Calculated properties

Crystal & Symmetry & System & Method & Calculated band gap [eV] \\
\hline
InGa₂AlO₆ & C2/c & (001) surface, 10.4 Å thick & HSE06 & 3.20 \\
Hf2IrCo2 & - & (100) film, about 10 Å thick (on the ordered crystal's own axes), with Ru for the outermost Co & r²SCAN & 0.00 \\
ZrAgAl & P6₃/mmc & (112̄0) surface, 4.5 Å thick & r2SCAN+rVV10 & 0.00 \\
SrCO₃ & Ama2 & (110) surface, 8.0 Å thick & r²SCAN & 4.51 \\
Y4AgAl3 & P4/mmm & - & LDA & 0.00 \\
MgHg₄SeTe₄ & Imm2 & - & N12-SX & 0.25 \\
InAl₃N₄ & R3m & (112̄0) surface, 8.0 Å thick & HSE06 & 2.39 \\
Sc₄IrNi₂ & R3̄m & (0001) surface, 21.5 Å thick & mBEEF & 0.00 \\
MgYAuAg & F4̄3m & (110) surface, 7.3 Å thick & PBEsol & 0.00 \\
V₄W₃Cr & P4/mmm & (110) surface, 8.5 Å thick & r²SCAN & 0.00 \\
BaGa₄ & I4/mmm & - & HSEsol & 0.00 \\
MgCd₂STe₂ & Cm & - & r²SCAN & 1.51 \\
Fe₁₃Co₂Ir & P4/mmm & - & r²SCAN & 0.00 \\
Sb₂InSe₄Cl & P1̄ & - & TASK & 1.77 \\
Cu2AgIn2Sn & P-4m2 & - & LDA & 0.00 \\
Ti2CO & - & (110) film, about 8 Å thick & HISS & 0.00 \\